crystal & space group & case & theory & remark & result \\
\hline
Be$_4$KSb$_3$ & P4/mmm, no. 123 & - & DFT-HSE06 & - & calculated energy gap 0.34 eV \\
ZnBe$_2$ & Fd-3m, no. 227 & - & DFT (LDA) & - & bulk modulus 129 GPa \\
BaTaP2 & R-3m & - & DFT-PBEsol & without LO-TO splitting & highest optical phonon frequency at Γ 356 1/cm \\
AgLaOSe & P4/nmm, no. 129 & uniaxial [001] strain of +2% & DFT-r2SCAN & - & calculated energy gap 1.66 eV \\